First-principles data

When Te_Cl (site 1 of 2) in AuCl2Cs4H (P2/m, No. 10) (1 in every 8 substituted) is calculated with r2SCAN+D4, the M_tot per cell is 1 μB and the largest atomic spin magnetic moment is 0.757 μB. When Al_i⁰ in AlLa2Si (Amm2, No. 38) (pure-element reservoirs, 48-atom supercell) is calculated with r2SCAN meta-GGA, the formation energy E_f is 1.9 eV. We ran r2SCAN meta-GGA on Ba_Mg⁰ in AlBa2Mg3 (R-3m, No. 166) (simulation box of 24 atoms) and found that its D(E) averaged from about 0.4 eV below to about 0.4 eV above EF is 0.741 states/eV per atom. We ran DFT-LDA on a slab model of the (10-10) surface of InPdTi (approximately 8 Å thick) (remark: doubtful: the average over energy may be far from the value at the Fermi level itself, and can even change the other way) and found that its D(E) averaged from about 0.2 eV below to about 0.2 eV above EF is 1.229 states/eV per atom.